Computed values

adsorbate-free Cu(111), surface Cu atom (bonded to 9 Cu, and to Cl of the adsorbate; level with the adsorbate-free surface's top heavy atom; one of 4 alike) beside intact adsorbed MoCl5, adsorbed at an areal density of 1.14/nm²
functional: r²SCAN ΔSCF on r²SCAN+rVV10 geometries
remark: its lab check passed, but had no case like this; may include a change of magnetic state
core-level Cu 2p3/2 binding energy (from the Fermi level, calibrated to one measured line): 932.59 eV
core-level Cu 2p3/2 binding-energy shift (relative to the substrate's own line): -0.21 eV
final-state (screening) part of the Cu 2p3/2 shift (relative to the substrate's own line): 0.14 eV